Calculated properties

We ran HSE06 hybrid DFT on Sn replacing Ga, plus added F, near the interface of an amorphous HfO2 layer on amorphous InGaZnO4 (1.1 Å into the amorphous InGaZnO4 from interface 1) (remark: one site in one model; a metastable level; includes a wider rearrangement of the stack; this method missed its lab check) and found that its (+1/0) charge transition level above the a-InGaZnO4 VBM is 1.48 eV.
We ran TASK on near-interfacial O_i defect in an a-SiO2/a-InGaZnO4 stack (5.7 Å into the amorphous InGaZnO4 from interface 1, bonded to 1 In + 1 O + 1 Zn at charge +2, bonded to 2 Ga + 1 In + 1 Zn at charge -2) (remark: one site in one model; a metastable level in HSE06; the glass itself may hold the carrier; the defect moves or rebonds away from this site; its depth differs with its charge; the same calculation in HSE06 missed its lab check) and found that its (+1/0) charge transition level above the a-InGaZnO4 VBM is 0.24 eV.
When V_O with added N near the a-Al2O3/a-InGaZnO4 interface (0.2 Å into the amorphous InGaZnO4 from interface 1) is calculated with r2SCAN meta-GGA (remark: one site in one model; a metastable level in HSE06; the glass itself may hold the carrier; the defect moves or rebonds away from this site; includes a wider rearrangement of the stack; its depth differs with its charge; the same calculation in HSE06 missed its lab check), the (+4/+3) charge transition level above the a-InGaZnO4 VBM is 1.10 eV.